First-principles data

Q: What does r2SCAN give for BaCaCo2O5 in P4/mmm?
A: The cell parameter a is 3.838 Å, the c is 7.521 Å, the theoretical density is 5.624 g/cm3, the mean NN distance is 2.084 Å and the mean Co–neighbor distance (5 nearest neighbors) is 1.943 Å.